Computed values

monoclinic LiHg2AlO4 [#13] | GGA-PBEsol | net moment 0.00 μB per atom
triclinic Ba2Mg2Zn2B3As4N3 [#2], neutral V(N) | r²SCAN | change of the net moment by a vacancy 1 μB